First-principles data

## hydroxylated α-cristobalite SiO<sub>2</sub>(101) (single silanols, 4.9 OH/nm²), O atom (in a molecule with no bond to the surface; bonded to 2 H; accepting 2 H bonds from O, donating an H bond to O) of intact adsorbed H2O, coverage 0.61 per nm²
PBEsol ΔSCF on r²SCAN+rVV10 geometries results
remark: its lab check passed, but had no case like this
O 1s BE (vs. E<sub>vac</sub> of the adsorbate-free surface, one-point calibration to experiment): 539.76 eV
O 1s BE shift from the substrate signal: 1.82 eV